Calculated properties

[r2SCAN] Y8As3PS3 [R-3m]: absorption of a small sphere in water (400 to 700 nm) = 17 μm²/μm³, absorption of a small sphere in water (700 to 1350 nm) = 16 μm²/μm³
[r2SCAN] monoclinic Hf3Pt4Zn2 [C2/m, monoclinic]: absorption of a small sphere in water (400 to 700 nm) = 17 μm²/μm³, absorption of a small sphere in water (700 to 1350 nm) = 5.2 μm²/μm³
[r2SCAN] rhombohedral Nb7Rh [R-3m, rhombohedral]: absorption of a small sphere in water (400 to 700 nm) = 12 μm²/μm³, absorption of a small sphere in water (700 to 1350 nm) = 3.1 μm²/μm³
[r2SCAN] orthorhombic Rh6Ga5Sn [Cmmm, orthorhombic]: absorption of a small sphere in water (400 to 700 nm) = 17 μm²/μm³, absorption of a small sphere in water (700 to 1350 nm) = 6.7 μm²/μm³
[r2SCAN] orthorhombic Cu2SnSeS2 [Cmc21, orthorhombic]: absorption of a small sphere in water (400 to 700 nm) = 11 μm²/μm³, absorption of a small sphere in water (700 to 1350 nm) = 3.9 μm²/μm³
[r2SCAN] tetragonal TaCo2Cu [P4/mmm, tetragonal]: absorption of a small sphere in water (400 to 700 nm) = 7.7 μm²/μm³, absorption of a small sphere in water (700 to 1350 nm) = 2.3 μm²/μm³
[r2SCAN] Sc2Ir5InSi2 [P4/mbm]: absorption of a small sphere in water (400 to 700 nm) = 15 μm²/μm³, absorption of a small sphere in water (700 to 1350 nm) = 3.6 μm²/μm³
[r2SCAN] LaYRu4P4 [P4/mmm]: absorption of a small sphere in water (400 to 700 nm) = 15 μm²/μm³, absorption of a small sphere in water (700 to 1350 nm) = 7.3 μm²/μm³
[r2SCAN+rVV10] rhombohedral Ba5La3Te8 [R-3m, rhombohedral]: absorption of a small sphere in water (400 to 700 nm) = 3.2 μm²/μm³, absorption of a small sphere in water (700 to 1350 nm) = 19 μm²/μm³
[r2SCAN] monoclinic RhTeS [P21/c, monoclinic]: absorption of a small sphere in water (400 to 700 nm) = 9.9 μm²/μm³, absorption of a small sphere in water (700 to 1350 nm) = 7.7 μm²/μm³
[r2SCAN] V3N2 [R-3c]: absorption of a small sphere in water (400 to 700 nm) = 14 μm²/μm³, absorption of a small sphere in water (700 to 1350 nm) = 4.2 μm²/μm³
[r2SCAN] orthorhombic Sc2CrC3 [Pbam, orthorhombic]: absorption of a small sphere in water (400 to 700 nm) = 17 μm²/μm³, absorption of a small sphere in water (700 to 1350 nm) = 7.4 μm²/μm³